DFT results

Q: What does r2SCAN+D3(BJ) give for an isolated sheet of CuSnO₂?
A: The density of states within about 0.2 eV of the Fermi energy is 0.213 states/eV per atom.

Task: estimate the PW91 result for MnP-type PtSi (-2.25% isotropic strain within the (010) plane).
Answer: density of states within about 0.2 eV of the Fermi energy 0.223 states/eV per atom

Task: estimate the DFT (PBE) result for GeBiInTe₄ (I4̄m2) (remark: doubtful).
Answer: density of states within about 0.2 eV of the Fermi energy 0.295 states/eV per atom

Q: What does DFT (PBEsol) give for TiTaVSi6 (P2)?
A: The density of states within about 0.2 eV of the Fermi energy is 0.299 states/eV per atom.

Task: estimate the PBE+SOC result for TiPtCuAl₃ (Amm2) (at 6 gigapascals).
Answer: density of states within about 0.2 eV of the Fermi energy 0.458 states/eV per atom

Task: estimate the DFT (PBE) result for TiTa2CN2 (P-6m2).
Answer: density of states within about 0.2 eV of the Fermi energy 0.484 states/eV per atom, spin polarization near the Fermi level 6.78 % and maximum local spin moment 0.678 Bohr magnetons

Q: What does rev-vdW-DF2 give for 1T-PtSe2 (P-3m1)?
A: The density of states within about 0.2 eV of the Fermi energy is 0.226 states/eV per atom and the average electron speed at the Fermi level is 4.156 10⁵ m/s.

Q: What does DFT (PBEsol) give for Pt₃NiGeSi₃ (Pm) (+1% uniaxial deformation along [100])?
A: The density of states within about 0.2 eV of the Fermi energy is 0.277 states/eV per atom, the energy difference ΔE with respect to the unstrained lattice is 0.742 meV per atom and the uniaxial tensile stress (negative in compression) is 1.598 GPa.

Q: What does DFT-LDA give for RbKRe4As4 (C2/m) (+1% biaxial strain in the (010) plane)?
A: The density of states within about 0.2 eV of the Fermi energy is 0.522 states/eV per atom.

Task: estimate the DFT-LDA result for FeSi-type MnSi.
Answer: density of states within about 0.2 eV of the Fermi energy 0.849 states/eV per atom, spin polarization near the Fermi level -22.54 % and maximum local spin moment 0.785 Bohr magnetons
In the lab, it shows an ordered moment of 0.4 μB (B20, for Mn, approximate, low-temperature helical phase).

Q: What does DFT (PBE) give for VMn₂Sn (Fm3̄m) (remark: doubtful)?
A: The density of states within about 0.2 eV of the Fermi energy is 0.622 states/eV per atom, the average electron speed at the Fermi level is 2.265 10⁵ m/s, the spin polarization near the Fermi level is -91.12 % and the maximum local spin moment is 0.840 Bohr magnetons.

Task: estimate the DFT (PBEsol) result for Fe (Fm3̄m) (remark: doubtful).
Answer: density of states within about 0.2 eV of the Fermi energy 1.599 states/eV per atom, average electron speed at the Fermi level 3.787 10⁵ m/s, modulus of rigidity (Hill average) 196.4 GPa, Hill Young's modulus EH 488.3 GPa, c11 474.8 GPa and c12 237.8 GPa
In the lab, Fe (Im-3m) shows a shear modulus of 80 GPa (99.9+% purity) and a Young's modulus of 210 GPa (99% Fe).